Simulation summary

Within r2SCAN+D4, a (001) slab of LaCa2SbO6 in P21/c, monoclinic (4.1 Å film) is found to have an ionization energy of 3.91 eV.